Calculations on SBr4 (I-43m) with r2SCAN+rVV10 yield an average volume per atom of 29 Å3/atom.

Calculations on GaCrReO6 (No. 102) with r2SCAN+rVV10 yield a formation enthalpy of -2.1 eV/atom.